First-principles data

DFT-r2SCAN run on Er2Fe3Al [R-3m], (11-23) surface finished: work function = 3.5 eV
DFT-r2SCAN run on dhcp praseodymium [P6_3/mmc, #194], (10-10) facet finished: work function = 3.1 eV [experiment: Pr (P63/mmc): work function = 2.7 eV (value at 0 K)]
DFT (LDA) run on Ti6IrGa [Pm-3, #200], (210) facet finished: work function = 4.2 eV
DFT-r2SCAN run on MgZr8 [Cmcm, #63], (061) facet finished: work function = 3.7 eV
DFT-r2SCAN run on NbCuSi2 [P4/nmm, #129], (113) facet finished: work function = 4.6 eV
DFT-r2SCAN run on FeGe [C2/m], (31-1) surface finished: work function = 4.4 eV
DFT-r2SCAN run on Mn4Fe3Al [Immm], (010) surface finished: work function = 4.5 eV
DFT-r2SCAN run on Ba7Al4Ge9 [Fmm2, #42], (130) facet finished: work function = 3.3 eV